DFT results

Task: estimate the GGA-PBEsol result for the (100) face of VTiGe2Si2 in C2 (4.2 Å film).
Answer: average nearest-neighbor distance ⟨dNN⟩ 2.530 Å, film thickness (nucleus to nucleus) 2.529 Å and shortest nearest-neighbor distance 2.519 Å

Task: estimate the HSE06@PBE result for Mo2WS6 in Cm.
Answer: calculated band-gap energy 1.32 eV

Q: What does rVV10 give for a sheet of GeBiInTe4 in R3m (2 layers) (remark: doubtful)?
A: The conduction band minimum below the vacuum level is 4.67 eV.

Q: What does DFT-LDA give for a neutral oxygen monovacancy (next to 5 Mg and 1 Zn) in ZnMg2O3 in P2_1/m (24-atom cell, from the pure elements)?
A: The defect formation enthalpy ΔHf is 6.65 eV.